Calculated properties

## Al-doped antipolar orthorhombic Pbca HfO2 with 12.5% Al on the cation sites and 3.12% charge-compensating O vacancies on the O sites, in-plane cell vectors of the polar phase's (111) plane scaled by +2% biaxial strain, own orientation of lowest energy, one special quasi-random Hf28Al4O62 cell
r2SCAN results
remark: not checked against measurements
pseudocubic lattice parameter, shortest axis: 5.009 angstrom
pseudocubic lattice parameter bpc, with apc ≤ bpc ≤ cpc: 5.099 angstrom
max(apc, bpc, cpc): 5.236 angstrom

## monoclinic (P21/c) Hf0.5Zr0.5O2 with N on 3.12% of the anion sites and compensating vacancies on 1.56% of the O sites, clamped to the polar phase's (111) plane at 0% biaxial strain, in its own lowest orientation, one quasi-random Hf16Zr16O61N2 cell
r2SCAN+rVV10 results
remark: not checked against measurements; the monoclinic phase is strongly distorted
pseudocubic lattice parameter, shortest axis: 5.081 angstrom
pseudocubic lattice parameter bpc, with apc ≤ bpc ≤ cpc: 5.178 angstrom
max(apc, bpc, cpc): 5.389 angstrom

## antipolar orthorhombic (Pbca) Hf0.5Zr0.5O2, clamped to the polar phase's (011) plane at +2% biaxial strain, in its own lowest orientation, one quasi-random Hf16Zr16O64 cell
LDA results
remark: not checked against measurements
pseudocubic lattice parameter, shortest axis: 4.972 angstrom
pseudocubic lattice parameter bpc, with apc ≤ bpc ≤ cpc: 5.035 angstrom
max(apc, bpc, cpc): 5.302 angstrom

## Ga-doped antipolar orthorhombic Pbca Hf0.75Zr0.25O2 with 12.5% Ga on the cation sites and 3.12% charge-compensating O vacancies on the O sites, zero pressure, one Hf21Zr7Ga4O62 SQS
r2SCAN results
remark: not checked against measurements
pseudocubic lattice parameter, shortest axis: 5.003 angstrom
pseudocubic lattice parameter bpc, with apc ≤ bpc ≤ cpc: 5.055 angstrom
max(apc, bpc, cpc): 5.195 angstrom

## antipolar orthorhombic (Pbca) Hf0.5Zr0.5O2 with Be on 3.12% of the cation sites and compensating vacancies on 1.56% of the O sites, clamped to the polar phase's (001) plane at +2% biaxial strain, in its own lowest orientation, one quasi-random Zr16Hf15BeO63 cell
r2SCAN results
remark: not checked against measurements
pseudocubic lattice parameter, shortest axis: 4.951 angstrom
pseudocubic lattice parameter bpc, with apc ≤ bpc ≤ cpc: 5.150 angstrom
max(apc, bpc, cpc): 5.366 angstrom

## tetragonal P42/nmc HfO2 with Mg and Mo substituting 3.12% and 3.12% of the cations, respectively, zero pressure, one Hf30MgMoO64 SQS
HSE06 results
remark: not checked against measurements; the tetragonal cell is distorted, and is tetragonal only on average
pseudocubic lattice parameter, shortest axis: 5.063 angstrom
pseudocubic lattice parameter bpc, with apc ≤ bpc ≤ cpc: 5.068 angstrom
max(apc, bpc, cpc): 5.198 angstrom

## Ca-doped antipolar orthorhombic Pbca Hf0.25Zr0.75O2 with 3.12% Ca on the cation sites and 1.56% charge-compensating O vacancies on the O sites, zero pressure, one Zr24Hf7CaO63 SQS
r2SCAN+rVV10 results
remark: not checked against measurements
pseudocubic lattice parameter, shortest axis: 5.027 angstrom
pseudocubic lattice parameter bpc, with apc ≤ bpc ≤ cpc: 5.097 angstrom
max(apc, bpc, cpc): 5.256 angstrom

## Y-doped antipolar orthorhombic Pbca HfO2 with 6.25% Y on the cation sites and 1.56% charge-compensating O vacancies on the O sites, in-plane cell vectors of the polar phase's (001) plane scaled by +2% biaxial strain, own orientation of lowest energy, one special quasi-random Hf30Y2O63 cell
r2SCAN results
remark: not checked against measurements
pseudocubic lattice parameter, shortest axis: 4.965 angstrom
pseudocubic lattice parameter bpc, with apc ≤ bpc ≤ cpc: 5.147 angstrom
max(apc, bpc, cpc): 5.366 angstrom

## lanthanum and phosphorus co-doped Hf0.5Zr0.5O2, monoclinic P21/c polymorph, 9.38% and 9.38% of cation sites respectively, zero pressure, one Hf13Zr13La3P3O64 SQS
LDA results
remark: not checked against measurements
pseudocubic lattice parameter, shortest axis: 5.117 angstrom
pseudocubic lattice parameter bpc, with apc ≤ bpc ≤ cpc: 5.134 angstrom
max(apc, bpc, cpc): 5.370 angstrom

## Gd-doped antipolar orthorhombic Pbca HfO2 with 6.25% Gd on the cation sites and 1.56% charge-compensating O vacancies on the O sites, in-plane cell vectors of the polar phase's (111) plane scaled by +2% biaxial strain, own orientation of lowest energy, one special quasi-random Hf30Gd2O63 cell
PBEsol results
remark: not checked against measurements
pseudocubic lattice parameter, shortest axis: 5.092 angstrom
pseudocubic lattice parameter bpc, with apc ≤ bpc ≤ cpc: 5.109 angstrom
max(apc, bpc, cpc): 5.264 angstrom

## antipolar orthorhombic (Pbca) HfO2 with Y on 3.12% of the cation sites and V on 3.12% of the cation sites, stress-free, one quasi-random Hf30YVO64 cell
r2SCAN results
remark: not checked against measurements
pseudocubic lattice parameter, shortest axis: 5.005 angstrom
pseudocubic lattice parameter bpc, with apc ≤ bpc ≤ cpc: 5.066 angstrom
max(apc, bpc, cpc): 5.228 angstrom

## polar o-HfO2 with 6.25% of the cations replaced by La and 1.56% of the O sites left vacant as compensation, in-plane cell vectors of the polar phase's (111) plane scaled by -1% biaxial strain, own orientation of lowest energy, one special quasi-random Hf30La2O63 cell
r2SCAN+rVV10 results
remark: not checked against measurements
pseudocubic lattice parameter, shortest axis: 5.027 angstrom
pseudocubic lattice parameter bpc, with apc ≤ bpc ≤ cpc: 5.082 angstrom
max(apc, bpc, cpc): 5.238 angstrom

## antipolar orthorhombic (Pbca) ZrO2 with S on 6.25% of the anion sites, variable-cell relaxation to zero stress, Zr32O60S4 supercell
r2SCAN results
remark: not checked against measurements
pseudocubic lattice parameter, shortest axis: 5.095 angstrom
pseudocubic lattice parameter bpc, with apc ≤ bpc ≤ cpc: 5.155 angstrom
max(apc, bpc, cpc): 5.351 angstrom

## calcium and molybdenum co-doped HfO2, monoclinic P21/c polymorph, 3.12% and 3.12% of cation sites respectively, zero pressure, one Hf30CaMoO64 SQS
LDA results
remark: not checked against measurements
pseudocubic lattice parameter, shortest axis: 5.052 angstrom
pseudocubic lattice parameter bpc, with apc ≤ bpc ≤ cpc: 5.145 angstrom
max(apc, bpc, cpc): 5.209 angstrom

## antipolar o-Hf0.5Zr0.5O2 (Pbca) with 3.12% of cation sites occupied by Sr and 6.25% by Ta, zero pressure, one Zr15Hf14Ta2SrO64 SQS
r2SCAN results
remark: not checked against measurements
pseudocubic lattice parameter, shortest axis: 5.033 angstrom
pseudocubic lattice parameter bpc, with apc ≤ bpc ≤ cpc: 5.090 angstrom
max(apc, bpc, cpc): 5.256 angstrom

## tetragonal (P42/nmc) ZrO2 with Sc on 12.5% of the cation sites and Mo on 6.25% of the cation sites, stress-free, one quasi-random Zr26Sc4Mo2O64 cell
PBEsol results
remark: not checked against measurements
pseudocubic lattice parameter, shortest axis: 5.060 angstrom
pseudocubic lattice parameter bpc, with apc ≤ bpc ≤ cpc: 5.079 angstrom
max(apc, bpc, cpc): 5.161 angstrom

## Si-doped m-Hf0.25Zr0.75O2 (P21/c), 6.25 cat% Si, zero pressure, one Zr23Hf7Si2O64 SQS
r2SCAN results
remark: not checked against measurements
pseudocubic lattice parameter, shortest axis: 5.141 angstrom
pseudocubic lattice parameter bpc, with apc ≤ bpc ≤ cpc: 5.176 angstrom
max(apc, bpc, cpc): 5.372 angstrom

## strontium and tungsten co-doped HfO2, monoclinic P21/c polymorph, 3.12% and 3.12% of cation sites respectively, zero pressure, one Hf30SrWO64 SQS
r2SCAN results
remark: not checked against measurements
pseudocubic lattice parameter, shortest axis: 5.129 angstrom
pseudocubic lattice parameter bpc, with apc ≤ bpc ≤ cpc: 5.194 angstrom
max(apc, bpc, cpc): 5.299 angstrom

## t-ZrO2:K (P42/nmc) with 6.25% K on the cation sublattice and 4.69% charge-compensating V_O on the O sublattice, zero pressure, one Zr30K2O61 SQS
PBEsol results
remark: not checked against measurements; the tetragonal cell is distorted, and is tetragonal only on average; nearer to cubic than to tetragonal
pseudocubic lattice parameter, shortest axis: 5.119 angstrom
pseudocubic lattice parameter bpc, with apc ≤ bpc ≤ cpc: 5.119 angstrom
max(apc, bpc, cpc): 5.148 angstrom